First-principles data

Crystal  Space group  Functional  E<sub>surf</sub> [J m⁻²]
(11-20) CoCa<sub>4</sub>O<sub>6</sub> surface  R-3c  r2SCAN+rVV10  1.23
(111) SrS<sub>3</sub> surface  P-42<sub>1</sub>m  r2SCAN  0.40
(105) AlZn<sub>8</sub>Si<sub>7</sub>Sb<sub>16</sub> surface  I-4  r2SCAN  0.65
(010) TaCu<sub>2</sub>KSe<sub>4</sub> surface  Ama2  r2SCAN  0.13